{"compound": "orthorhombic Al3GaC2O2", "space_group": "Fmm2, no. 42", "method": "RPA@r2SCAN", "energy of mixing from Al2CO and Ga2CO in the P-4m2 structure [meV/atom]": -10.52}